Simulation summary

## surface Si vacancy on C11b WSi2(110) with Si/W termination, ideal cut
RPBE results
remark: not checked against measurements; this ideal face wouldn't be stable in equilibrium; may not be converged with the cell's size
effective formation energy (against the bulk, stoichiometric crystal at 300 °C): 1.21 eV